Computed values

r2SCAN+rVV10 predicts that a C atom (bonded to O, and to Hf of the surface) of intact adsorbed CO on bare m-HfO2(-111) surface (adsorbed at a surface density of 0.76 × 10¹⁴ per cm²) has a C–O bond length of 1.12 Å, a r(C_ads–Hf_surf) of 2.50 Å and a z − z(top heavy atom of the adsorbate-free surface) of 1.3 Å.
RPBE at r2SCAN's lattice predicts that a nearest-neighbor C_O–Mg_Hf pair in HfZrO4 (Pc, monoclinic) (polar ortho. phase, Hf and Zr (001) planes stacked alternately, O site of coordination number 3, net charge -1, C1 defect symmetry) has a C–O bond length at the defect of 1.409 Å.